{"compound": "amorphous Si3N4 surface with 4.3 NH2 nm⁻² and 4.3 NH nm⁻²", "system": "Mo(CO)6 adsorbed on a full inhibitor layer of butanoic acid (bound by nPrCOOH + NH2* → C4H7O2* + NH3; 4.3 per nm²), 1.16 nm² cell, gas at 10 Pa", "method": "transition-state theory on rev-vdW-DF2//r²SCAN+rVV10", "remark": "not checked against measurements; one patch of a glass that a learned potential made; the slab has a lower form; with estimated vibrations", "log10 of the equilibrium site occupancy (fraction of sites) by the intact molecule at 250 °C, neglecting reactions": -9.6}
{"compound": "bare W(110)", "system": "MoOCl4 adsorbed on a full inhibitor layer of trimethoxy(propyl)silane (bound by Si(nPr)(OMe)3 → SiC5H13O2* + CH2O* + ½ H2; 2.0 per nm²), less one molecule per cell,, 1.48 nm² cell, gas at 10 Pa", "method": "transition-state theory on rev-vdW-DF2//r²SCAN+rVV10", "remark": "not checked against measurements; the reference layer relaxed to a lower form; with estimated vibrations", "log10 of the equilibrium site occupancy (fraction of sites) by the intact molecule at 400 °C, neglecting reactions": 0.0}